Simulation summary

According to DD-PBE0 on HSE06 geometries, Nb on Zr's site next to Sc on Zr's site in monoclinic ZrO2 (P21/c) (charge -1, spin 1/2, about C1 symmetry, nucleus: Zr with 7 O at 2.06 to 2.27 Å, 3.32 Å from the atom with the most spin) has a net spin on the atom (in its Voronoi cell) of 0.000 electrons.